Calculated properties

According to DFT-PBEsol, Sn$_2$AuCo$_5$ (Amm2, #38) has a volume of 13.3 Å³ per atom.
According to HSE06@PBE, InRbSiO$_4$ (P6$_3$, #173) has a computed smallest direct gap of 4.584 eV.
At the DFT-PBEsol level, CaY2CrO6 (R-3) shows a volume of 12.4 Å³ per atom.
According to BLYP, Cu$_3$Ir (Pmm2, #25) has a density of states within about 0.2 eV of the Fermi level of 0.757 states/eV per atom and a mean Fermi velocity of 3.715 10⁵ m/s.